First-principles data

compound, space group, system, functional, result, experiment
RbZr2Ir3Pt2Al2As2, P-3m1, -, DFT-r2SCAN, magnetic moment per atom 0.0 μB/atom, -
Hf4SiN3, P63/mmc, -, DFT-r2SCAN, ΔEf -1.5 eV atom⁻¹, -
Pb6YTe7, R-3, -, r²SCAN+rVV10, ΔEf -0.6 eV atom⁻¹, -
Hf8ON7, Fm-3m, -, DFT-r2SCAN, magnetic moment per atom 0.0 μB/atom, -
HfTi2SbN2, P63/mmc, -, DFT-PBEsol, elastic shear modulus 68 GPa; E-modulus 182 GPa, -
Mg3B4 (0001) surface, R-3m, sites: 1, "RPA, on RPBE's structures", ΔE_H* (RPA) -0.06 eV; E_ads^RPA(CH3) 0.72 eV; E_ads(H) − E_ads(CH3) (RPA) -0.78 eV, -
calcium ferrite-type MgAl2O4, Pnma, -, DFT-r2SCAN, ΔEf -3.2 eV atom⁻¹, "MgAl2O4 (spinel, Fd-3m): formation enthalpy -2299.1 kJ/mol (298.15 K, about 15% inversion)"
ScOI, P6cc, Cr on Sc's site, "derived from HSE06, and from the study of a defect (r²SCAN+rVV10, against HSE06's band edges)", absolute energy offset of the chromium acceptor level from the closer of the valence and conduction band edges 1.73 eV, -
La3GeC, Pm-3m, -, r²SCAN+rVV10, atomic volume 27 Å³/atom, -
Cu5Sn4Bi2, P-3m1, -, r²SCAN+rVV10, ΔEf 0.0 eV atom⁻¹, -
Hf3Zr3Mo4N6S8Br3F3, P3, -, DFT-r2SCAN, atomic volume 18 Å³/atom, -
PtHg2 (111) surface, P4/mmm, -, DFT-r2SCAN, work function Φ 4.5 eV, -
MgCdTe2, R32, -, r²SCAN+rVV10, incompressibility 31 GPa, -
MgHgGeSiAsP3, P1, -, r²SCAN+rVV10, atomic volume 22 Å³/atom, -
Li2Pb2TeSe2, R-3m, -, r²SCAN+rVV10, elastic shear modulus 25 GPa; E-modulus 62 GPa, -
LuScC, R3, -, DFT-r2SCAN, ΔEf -0.5 eV atom⁻¹, -